Computed values

Q: What does r²SCAN+rVV10 on rescaled rev-vdW-DF2 geometries give for Cu in place of one Ta atom 1.2 Å below the Si-terminated TaSi2(10-12) surface (remark: the same calculation in rev-vdW-DF2 missed its lab check on pure metals)?
A: The substitutional energy of Cu at the Ta site (μ_Cu and μ_Ta from the pure solids) is 1.91 eV and the segregation energy E_seg with respect to the same type of site at a depth of 4.2 Å (negative if this site is favoured) is -1.75 eV.

Task: estimate the RPBE on rescaled rev-vdW-DF2 geometries result for Al in place of one Ti atom 2.8 Å below the Si/Ti-terminated C54-TiSi2(131) surface (axes a < b < c) (remark: the same calculation in rev-vdW-DF2 missed its lab check on pure metals).
Answer: substitutional energy of Al at the Ti site (μ_Al and μ_Ti from the pure solids) 2.77 eV and segregation energy E_seg with respect to the same type of site at a depth of 4.6 Å (negative if this site is favoured) 0.20 eV

Task: estimate the BEEF-vdW on rescaled rev-vdW-DF2 geometries result for S in place of one Co atom 4.3 Å below the Co/Si-terminated CoSi(100) surface (S relaxes off the site) (remark: the same calculation in rev-vdW-DF2 missed its lab check on pure metals; the clean slab may be magnetic).
Answer: substitutional incorporation energy of S from H2S gas, with H2 released and the displaced Co placed in ferromagnetic solid Co 4.60 eV

Task: estimate the r²SCAN+rVV10 on rescaled rev-vdW-DF2 geometries result for Ti in place of one W atom in the top plane of the W(110) surface (remark: the same calculation in rev-vdW-DF2 missed its lab check on pure metals).
Answer: substitutional energy of Ti at the W site (μ_Ti and μ_W from the pure solids) -1.03 eV and segregation energy E_seg with respect to the same type of site at a depth of 4.4 Å (negative if this site is favoured) -0.18 eV

Q: What does RPBE on rescaled rev-vdW-DF2 geometries give for C substituting for one Ru atom in the first layer of the Ru(0001) surface (off-site relaxation of C) (remark: the same calculation in rev-vdW-DF2 missed its lab check on pure metals; metastable, as the impurity lies lower away from the site)?
A: The ΔE_sub for C replacing Ru, with μ(C) = E(CH4, gas) − 2 E(H2, gas) and μ(Ru) = E(solid Ru) per atom is 3.34 eV and the segregation energy E_seg with respect to the same type of site at a depth of 4.2 Å (negative if this site is favoured) is -1.30 eV.

Q: What does RPBE on rescaled rev-vdW-DF2 geometries give for O in place of one Ru atom 4.2 Å below the Ru/Si-terminated CsCl-type RuSi(110) surface (O relaxes off the site) (remark: the same calculation in rev-vdW-DF2 missed its lab check on pure metals)?
A: The substitutional formation energy E_f (μ_O from gaseous H2O minus H2, μ_Ru from bulk solid Ru) is 4.04 eV.

Task: estimate the r²SCAN+rVV10 on rescaled rev-vdW-DF2 geometries result for a substitutional Al impurity at a lattice site 3.8 Å beneath the (100) surface of Ir (remark: the same calculation in rev-vdW-DF2 missed its lab check on pure metals; the real surface reconstructs, unlike this one).
Answer: substitutional energy of Al at the Ir site (μ_Al and μ_Ir from the pure solids) -1.43 eV

Q: What does BEEF-vdW on rescaled rev-vdW-DF2 geometries give for I in place of one Al atom 4.0 Å below the Al-terminated Al3Ta(110) surface (remark: the same calculation in rev-vdW-DF2 missed its lab check on pure metals)?
A: The E_f(I_Al) vs. HI(g) − 0.5 H2(g) and solid Al is 4.81 eV.

Q: What does BEEF-vdW on rescaled rev-vdW-DF2 geometries give for a substitutional Ga impurity at a lattice site 2.1 Å beneath the (110) surface of Mo (remark: the same calculation in rev-vdW-DF2 missed its lab check on pure metals)?
A: The energy change on replacing one molybdenum atom with gallium drawn from gaseous GaH3 less 3/2 H2, the removed atom going to solid molybdenum is -1.27 eV and the segregation energy E_seg with respect to the same type of site at a depth of 4.4 Å (negative if this site is favoured) is 0.16 eV.

Q: What does RPBE on rescaled rev-vdW-DF2 geometries give for Pt in place of one Nb atom 4.6 Å below the Nb(110) surface (remark: the same calculation in rev-vdW-DF2 missed its lab check on pure metals)?
A: The substitutional energy of Pt at the Nb site (μ_Pt and μ_Nb from the pure solids) is -1.85 eV.

Q: What does rev-vdW-DF2 give for As_Rh in RhSi(011) (structure type MnP, Si termination, depth 0.8 Å) (As relaxes to an off-site position, axes chosen so that b < a < c) (remark: this method missed its lab check on pure metals; metastable, as the impurity lies lower away from the site)?
A: The energy change on replacing one rhodium atom with arsenic drawn from gaseous AsH3 less 3/2 H2, the removed atom going to solid rhodium is 0.90 eV.

Task: estimate the BEEF-vdW on rescaled rev-vdW-DF2 geometries result for the B_Al defect 2.2 Å beneath the Al/Rh-terminated (110) surface of RhAl (remark: the same calculation in rev-vdW-DF2 missed its lab check on pure metals).
Answer: energy change on replacing one aluminum atom with boron drawn from gaseous BH3 less 3/2 H2, the removed atom going to solid aluminum 1.72 eV and segregation energy E_seg with respect to the same type of site at a depth of 4.3 Å (negative if this site is favoured) -0.28 eV

Task: estimate the r²SCAN+rVV10 on rescaled rev-vdW-DF2 geometries result for I in place of one Mo atom 4.6 Å below the Mo/Si-terminated tetragonal MoSi2(110) surface (remark: the same calculation in rev-vdW-DF2 missed its lab check on pure metals).
Answer: E_f(I_Mo) vs. HI(g) − 0.5 H2(g) and solid Mo 8.87 eV

Q: What does r²SCAN+rVV10 on rescaled rev-vdW-DF2 geometries give for one gallium atom incorporated on the nickel sublattice of NiAl at 4.2 Å below the Al/Ni-terminated (110) face (remark: the same calculation in rev-vdW-DF2 missed its lab check on pure metals)?
A: The ΔE for host + GaH3(g) → host with Ga replacing one Ni + 3/2 H2(g) + Ni(s, ferromagnetic) is 0.36 eV.

Q: What does rev-vdW-DF2 give for substitutional C at the Pt site 1.0 Å below the Si-terminated PtSi(011) surface (C relaxes to an off-site position, axes chosen so that b < a < c) (remark: this method missed its lab check on pure metals)?
A: The ΔE_sub for C replacing Pt, with μ(C) = E(CH4, gas) − 2 E(H2, gas) and μ(Pt) = E(solid Pt) per atom is 3.91 eV and the segregation energy E_seg with respect to the same type of site at a depth of 4.0 Å (negative if this site is favoured) is 0.07 eV.

Q: What does rev-vdW-DF2 give for a single Mg-for-Si substitution 3.1 Å beneath the terminating Ni layer of δ-Ni2Si(100) (lattice constants ordered b < a < c) (remark: this method missed its lab check on pure metals; the clean slab may be magnetic)?
A: The substitutional energy of Mg at the Si site (μ_Mg and μ_Si from the pure solids) is 1.52 eV.

Q: What does BEEF-vdW on rescaled rev-vdW-DF2 geometries give for a ferromagnetic Ni(111) slab with one F-for-Ni substitution 4.0 Å below the surface (remark: the same calculation in rev-vdW-DF2 missed its lab check on pure metals)?
A: The formation energy of substitutional F on the Ni site, with μ_F from gas-phase HF − ½ H2 and μ_Ni from ferromagnetic bulk Ni is 2.93 eV.

Task: estimate the rev-vdW-DF2 result for the F_Si defect in the topmost plane of the Si-terminated (111) surface of NiSi2 (off-site relaxation of F) (remark: this method missed its lab check on pure metals).
Answer: E_f(F_Si) vs. HF(g) − 0.5 H2(g) and solid Si 0.92 eV and segregation energy E_seg with respect to the same type of site at a depth of 4.6 Å (negative if this site is favoured) -0.75 eV

Q: What does RPBE on rescaled rev-vdW-DF2 geometries give for O in place of one N atom 4.3 Å below the TiN(100) surface (remark: the same calculation in rev-vdW-DF2 missed its lab check on pure metals; run without spin, though it may be magnetic)?
A: The substitution energy (O taken from gaseous H2O minus H2, N returned to gaseous NH3 minus 3/2 H2) is -0.06 eV.

Task: estimate the BEEF-vdW on rescaled rev-vdW-DF2 geometries result for substitutional Ni on one Si site 4.5 Å below the Si-terminated CoSi2(111) surface (remark: the same calculation in rev-vdW-DF2 missed its lab check on pure metals; the thin clean slab is slightly more stable with its upper planes slid).
Answer: substitutional formation energy referenced to ferromagnetic solid Ni and to solid Si 0.64 eV and segregation energy E_seg with respect to the same type of site at a depth of 6.1 Å (negative if this site is favoured) -0.01 eV

Q: What does PBEsol on r²SCAN geometries give for K_Ru in a-Ru50Ta50 (mean across local environments, one per site) (remark: not checked against measurements; a learned potential made the glass; only 2 sites gave a value)?
A: The substitution energy relative to bulk K and bulk Ru is 5.94 eV.

Task: estimate the rev-vdW-DF2 result for Cl substituting for one Si atom in the top layer of the Ni/Si-terminated NiSi(010) surface (Cl relaxes to an off-site position, axes chosen so that b < a < c) (remark: this method missed its lab check on pure metals).
Answer: E_f(Cl_Si) vs. HCl(g) − 0.5 H2(g) and solid Si -0.57 eV and segregation energy E_seg with respect to the same type of site at a depth of 5.0 Å (negative if this site is favoured) -3.53 eV

Q: What does r²SCAN+rVV10 on rescaled rev-vdW-DF2 geometries give for B in place of one Ti atom 5.1 Å below the Si/Ti-terminated Ti5Si3(0001) surface (B relaxes off the site) (remark: the same calculation in rev-vdW-DF2 missed its lab check on pure metals; the slab may have a lower magnetic state)?
A: The energy change on replacing one titanium atom with boron drawn from gaseous BH3 less 3/2 H2, the removed atom going to solid titanium is 2.32 eV.

Task: estimate the rev-vdW-DF2 result for B in place of one Al atom 2.1 Å below the Al/Co-terminated CoAl(110) surface (remark: this method missed its lab check on pure metals).
Answer: energy change on replacing one aluminum atom with boron drawn from gaseous BH3 less 3/2 H2, the removed atom going to solid aluminum 0.36 eV and segregation energy E_seg with respect to the same type of site at a depth of 4.1 Å (negative if this site is favoured) -0.42 eV

Task: estimate the BEEF-vdW on rescaled rev-vdW-DF2 geometries result for In in place of one Cu atom 1.8 Å below the Cu(100) surface (remark: the same calculation in rev-vdW-DF2 missed its lab check on pure metals).
Answer: energy change on replacing one copper atom with indium drawn from gaseous InH3 less 3/2 H2, the removed atom going to solid copper -1.55 eV and segregation energy E_seg with respect to the same type of site at a depth of 5.4 Å (negative if this site is favoured) 0.15 eV

Q: What does r²SCAN+rVV10 on rescaled rev-vdW-DF2 geometries give for N in place of one Ru atom 4.3 Å below the Al-terminated RuAl(100) surface (N relaxes off the site) (remark: the same calculation in rev-vdW-DF2 missed its lab check on pure metals)?
A: The energy change on replacing one ruthenium atom with nitrogen drawn from gaseous NH3 less 3/2 H2, the removed atom going to solid ruthenium is 3.15 eV.

Q: What does PBEsol on r²SCAN geometries give for B_W in a-WN (mean across local environments, one per site) (remark: not checked against measurements; a learned potential made the glass)?
A: The substitution energy relative to bulk B and bulk W is 0.66 eV.

Task: estimate the BEEF-vdW on rescaled rev-vdW-DF2 geometries result for one magnesium atom incorporated on the scandium sublattice of Al3Sc at 0.2 Å below the Al/Sc-terminated (111) face (remark: the same calculation in rev-vdW-DF2 missed its lab check on pure metals).
Answer: substitutional energy of Mg at the Sc site (μ_Mg and μ_Sc from the pure solids) 1.37 eV and segregation energy E_seg with respect to the same type of site at a depth of 4.9 Å (negative if this site is favoured) -0.78 eV

Task: estimate the rev-vdW-DF2 result for the As_Si defect in the topmost plane of the Si-terminated (10-12) surface of NbSi2 (remark: this method missed its lab check on pure metals).
Answer: energy change on replacing one silicon atom with arsenic drawn from gaseous AsH3 less 3/2 H2, the removed atom going to solid silicon -1.65 eV and segregation energy E_seg with respect to the same type of site at a depth of 4.1 Å (negative if this site is favoured) -1.08 eV

Task: estimate the RPBE on rescaled rev-vdW-DF2 geometries result for the Ti_Al defect 2.2 Å beneath the Al/Ir-terminated (110) surface of IrAl (remark: the same calculation in rev-vdW-DF2 missed its lab check on pure metals).
Answer: substitutional energy of Ti at the Al site (μ_Ti and μ_Al from the pure solids) -0.28 eV and segregation energy E_seg with respect to the same type of site at a depth of 4.4 Å (negative if this site is favoured) -0.29 eV

Task: estimate the RPBE on rescaled rev-vdW-DF2 geometries result for one nitrogen atom incorporated on the titanium sublattice of TiSi at 0.8 Å below the Si/Ti-terminated (210) face (axes b < c < a, N relaxes off the site) (remark: the same calculation in rev-vdW-DF2 missed its lab check on pure metals).
Answer: energy change on replacing one titanium atom with nitrogen drawn from gaseous NH3 less 3/2 H2, the removed atom going to solid titanium 3.59 eV and segregation energy E_seg with respect to the same type of site at a depth of 5.1 Å (negative if this site is favoured) -0.64 eV

Task: estimate the r²SCAN+rVV10 on rescaled rev-vdW-DF2 geometries result for the Al-terminated θ-CuAl2(001) slab with one Ta-for-Al substitution in its top atomic layer (remark: the same calculation in rev-vdW-DF2 missed its lab check on pure metals).
Answer: substitutional energy of Ta at the Al site (μ_Ta and μ_Al from the pure solids) 1.22 eV and segregation energy E_seg with respect to the same type of site at a depth of 4.7 Å (negative if this site is favoured) 0.86 eV